DFT results

HSE06 hybrid DFT predicts that a Cr-for-Si substitution (CrSi) in zinc-blende Si0.5Ge0.5 [#216] (an ordered alloy, charge -1, spin 3/2, about C3v symmetry, nucleus: Ge with 3 Si at 2.37 to 2.40 Å and 1 Cr at 2.46 Å, 2.46 Å from the atom with the most spin, mean of 3 alike) (remark: may be spin-contaminated; the isotropic part lacks core polarization) has an isotropic ⁷³Ge hyperfine constant of 30.3 MHz and an anisotropic ⁷³Ge hyperfine coupling constant b (A∥ = a + 2b) of 2.60 MHz.